First-principles data

| Formula | System | Method | Remark | Ead (negative values indicate attraction to the surface) [eV] |
|---|---|---|---|---|
| MeOH adsorbed on bare Ni(100) | coverage 1.04 per nm², intact | RPBE | the same calculation in r2SCAN+rVV10 missed its lab check | -0.16 |
| ZrCp(NMe2)3 adsorbed on bare monoclinic HfO2(001) | coverage 0.95 per nm², intact | RPBE-D3//r2SCAN+rVV10 | not checked against measurements; partly dissociated, with a bond stretched by over 18%; the surface is metastable, as it has a lower form; a bond of the surface opens | -3.20 |